DFT results

- Nb₂BeBP in P6̄m2, temperature: 300, doping: 20: a constant relaxation time in r2SCAN with spin-orbit coupling Seebeck coefficient with 10²⁰ electrons per cm³ at 300 K from the bands alone -6 μV/K, Seebeck coefficient with 10²⁰ holes per cm³ at 300 K from the bands alone -4 μV/K
- Cs2Sn2O3 in I213: r2SCAN+rVV10 mean electron effective mass 0.97 m_e
- ZnHfN₂ (zinc hafnium nitride) in P3m1: r2SCAN+rVV10 field gradient Vzz at Zn -6.31 10²¹ V/m², asymmetry η of the gradient at Zn 0.00, frequency of ⁶⁷Zn's highest NQR line 5.59 MHz, quadrupole coupling of ⁶⁷Zn 18.62 MHz
- titanium monoselenide in P6₃/mmc, wavelength: 633, thickness: 200: PBEsol, for the best-conducting or the mean polarisation energy of the lowest plasmon for the best-conducting or the mean polarisation 20.76 eV
- CsTiOF₃ in P31m: r2SCAN change of the mean refractive index with pressure 22.48 10⁻³ per GPa, largest stress-optic coefficient 28.72 per TPa, largest acousto-optic figure of merit for longitudinal sound 79.7 10⁻¹⁵ s³/kg, largest Brillouin figure n⁷p²/ρv 600.8 10⁻⁹ m² s/kg
- CdBr2·H2O in Pnma: r2SCAN+rVV10 formation energy -1.0 eV/atom
- AcBr₂F in P6₃/mmc: r2SCAN+rVV10 highest vibration at Γ, without the longitudinal shift 293 cm⁻¹, strongest Raman line between 120 and 400 cm⁻¹ 141 cm⁻¹, scattering efficiency of the strongest Raman line between 120 and 400 cm⁻¹ 167.6 10⁻⁹ per cm and steradian, scattering efficiency of all the Raman lines between 120 and 400 cm⁻¹, longitudinal ones aside 178.7 10⁻⁹ per cm and steradian, share of the strongest Raman line between 120 and 400 cm⁻¹ in the spectrum's area 59 %
- KAg in Fm-3m: r2SCAN+rVV10 calculated least direct gap 1.36 eV